Simulation summary

At the rVV10 level, the cubic Hf2RuNi (110) surface in Fm-3m, no. 225 (6.8 Å thick layer) (remark: doubtful: it includes the strain energy of another functional's geometry) shows a γ_surf of 1.95 J/m^2.
At the SevenNet-0 (machine-learned potential) level, the (010) surface of Ba6SiGeI4 in Fdd2 (7.1 Å film) shows a γ_surf of 0.16 J/m^2.
At the DFT-r2SCAN level, a (111) slab of cubic calcium dichloride (CaCl2) in Fm-3m, no. 225 (11.5 Å thick layer) shows a γ_surf of 0.21 J/m^2.
According to DFT-PBEsol, the cubic La3Mg (111) surface in Pm-3m, no. 221 (8.7 Å thick layer) has a γ_surf of 0.83 J/m^2.
At the MEAM (force field) level, a (110) slab of tetrataenite (FeNi) (5.2 Å thick layer) shows a γ_surf of 2.09 J/m^2.
According to DFT-r2SCAN, the rhombohedral ordered In0.4Al0.6As (11-20) surface in R3m, no. 160 (8.3 Å thick layer) (remark: doubtful: it includes the strain energy of another functional's geometry) has a γ_surf of 0.67 J/m^2.
At the rigid-ion Morse (force field) level, a (100) slab of monoclinic zinc tin trioxide (ZnSnO3) in C2/m, no. 12 (19.0 Å thick layer) shows a γ_surf of 1.03 J/m^2.
According to DFT-PBE, the rhombohedral Ga2Al3Sb4As (11-20) surface in R3m, no. 160 (6.5 Å thick layer) has a γ_surf of 0.53 J/m^2.
At the SevenNet-l3i5 (machine-learned potential) level, the (11-20) surface of MgFeB4 in P6/mmm (4.5 Å film) shows a γ_surf of 2.04 J/m^2.
At the PET-MAD-S 1.6 (machine-learned potential) level, the monoclinic HfTiGe2Si2 (100) surface in C2, no. 5 (6.6 Å thick layer) shows a γ_surf of 1.63 J/m^2.
At the DFT (LDA) level, the phenacite-type trigermanium tetranitride (0001) surface (6.2 Å thick layer) (remark: doubtful: it includes the strain energy of another functional's geometry) shows a γ_surf of 2.24 J/m^2.
At the PBE+U level, the (100) surface of Sr2ZrTiO6 in I4/m (5.6 Å film) (remark: doubtful: it includes the strain energy of another functional's geometry) shows a γ_surf of 0.88 J/m^2.
At the DFT (LDA) level, the zincblende indium monophosphide (110) surface (6.3 Å thick layer) (remark: doubtful: it includes the strain energy of another functional's geometry) shows a γ_surf of 0.82 J/m^2. As measured, it has a surface energy of 0.86 J/m² (single crystal, (110) face, indentation bend fracture).
According to DFT-PBE, the tetragonal tungsten silicide (101) surface in I4/mmm, no. 139 (8.9 Å thick layer) (remark: doubtful: it includes the strain energy of another functional's geometry) has a γ_surf of 2.19 J/m^2.
At the DFT-PBE level, a (001) slab of modderite (cobalt monoarsenide) (5.9 Å thick layer) shows a γ_surf of 1.06 J/m^2.
According to PET-OMAD-S (machine-learned potential), the (100) surface of WGe2 in I4/mmm (10.0 Å film) has a γ_surf of 2.13 J/m^2.